| crystal | functional | remark | ΦBn [eV] | ΦBp [eV] |
|---|---|---|---|---|
| RuO2(101) (P42/mnm)/InP(110) (F-43m) contact | r²SCAN+rVV10 with HSE06 band edges | this method failed a lab check: a barrier's change between two metals on one substrate | 0.493 | 0.889 |
| NbPd3(101) (I4/mmm)/GeO2(100) (P42/mnm) contact | r²SCAN+rVV10 with HSE06 band edges | this method failed a lab check: a barrier's change between two metals on one substrate | 0.200 | 3.55 |